DFT results

When a polar o-phase (Pca21) ZrO₂ (111) film with 5 layers of metal ions and vacuum on both sides (polar axis [001], NH occupying surface O sites at a coverage of 2 per 46 Å² on each face) is calculated with r2SCAN+rVV10 (remark: not checked against measurements), the mean bond length of oxygen with 4 cation neighbours on the negatively polarised face is 2.18 Å and the average Bader charge of O bonded to 4 cations at the negative polar face is -1.34 e.